When Pt₂Pd₃Li (P4/mmm) is calculated with AM05, the electronic density of states near the Fermi level (within about 0.4 eV) is 1.215 states/eV per atom.
When Cu2CoBr4 (I-42m) is calculated with r2SCANh, the atomic volume is 25 Å^3/atom.